DFT results

compound; space group; theory; result
Cu3Ca2O4Cl2; I4/mmm; SevenNet-0 (machine-learned potential); "Voigt–Reuss–Hill shear modulus 27.62 GPa; VRH Young's modulus 72.59 GPa; C11 199.8 GPa; C12 101.7 GPa; C13 20.50 GPa; C33 55.05 GPa"
Ba5V4O15 (barium vanadium oxide); P-3m1; PBE+U; "unit-cell parameter a 5.677 Å; lattice constant c 11.65 Å"